Crystal; Case; Theory; Remark; Result
Si adatom on the Ir(111) surface with an initial Si areal density of 7.8 nm⁻²; simulation cell of 1.03 nm² in the surface plane; rev-vdW-DF2; this method missed its lab check on clean surfaces; "formation energy (against SiH4(g) and H2(g)) -0.76 eV; change in adsorption energy from the clean surface (positive if weaker) 0.85 eV"
gaseous Hf(OMe)4(PH3); name: tetramethoxo(phosphine)hafnium; ωB97X-D3(BJ); -; zero-point energy 5.238 eV